formula	system	functional	remark	result
H interstitial in amorphous In-Hf-O (In:Hf = 5:1)	per-site values, averaged	DD-PBE0	a learned potential made the glass; not checked against measurements; only 7 of 18 sites gave a value; in r2SCAN it would probably ionise first at some sites; a larger cell would probably lower r2SCAN's barrier at some sites	lowest single-hop barrier (charge -1, from H on metal to a hydroxyl) 0.87 eV
H_i defect in amorphous In-Al-Zn oxide, cation ratio In:Al:Zn = 3:1:2	per-site values, averaged	HISS	a learned potential made the glass; not checked against measurements; in r2SCAN it would probably ionise first at some sites	lowest single-hop barrier (charge -1, H moves among the metals) 0.80 eV
Cl on O's site in amorphous In-Ga-Zn oxide (In:Ga:Zn = 1:3:2)	mean over sites	DFT-r2SCAN	a learned potential made the glass; not checked against measurements; a lower hop is often missed; one hop doesn't show how mobile it is	lowest single-hop barrier (charge +1, Cl moves to another place) 1.36 eV
interstitial O in amorphous Ga-Zn oxide (Ga:Zn = 5:1)	mean over sites	DFT-HSE06	a learned potential made the glass; not checked against measurements; a lower hop is often missed	lowest single-hop barrier (charge -2, the spare oxide ion moves on) 1.04 eV